Calculated properties

crystal; symmetry; system; functional; mean nearest-neighbour (NN) spacing [Å]; distance between the top and bottom atomic planes of the slab [Å]; minimum nearest-neighbour distance [Å]
Ga; Cmce; (001) surface, 9.3 Å film; PBE; 2.559; 6.853; 2.547